Calculated properties

r²SCAN+U run on CuO (P3121) finished: density = 6.81 g/cm³; vs measured: CuO (tenorite, C2/c): density 6450 kg/m³
HSE06 run on LiGeBO3 (Cc, No. 9) finished: calculated band gap = 3.69 eV
HSE06 run on MnTi2O6 (manganese titanium oxide) (I4_1/amd, No. 141) finished: volume = 10.9 Å³/atom
r²SCAN+rVV10 run on Mo2Sb3P2 (P3m1, No. 156) finished: net moment = 0.00 μB/atom